DFT results

[r²SCAN+rVV10] Ca₅Sb₂Te₂ (Cmce): energy separation between the two highest valence bands = 0.00 eV
[r2SCAN] Ca₂SrSbN (P4/mmm): energy separation between the two highest valence bands = 0.08 eV